monoclinic ordered W₀.₅Mo₀.₅O₃ (P2₁, #4), -2.25% uniaxial strain along [010] by GGA-PBEsol → elastic strain energy 1.352 meV/atom, uniaxial tensile stress (negative in compression) -2.023 GPa